DFT results

MnAu2 [I4/mmm, #139], (001) biaxial strain, ε = +1.5% | DFT-PBE | mean density of states in a window of roughly ±0.2 eV centred on EF: 0.313 states/eV per atom | mean Fermi velocity ⟨vF⟩: 8.276 10⁵ m/s | electron spin polarization in an energy window around EF: -1.52 % | largest on-site spin moment: 4.291 Bohr magnetons [measured: unstrained MnAu2 (CaC2 type, I4/mmm): ordered moment = 3 μB (for Mn)]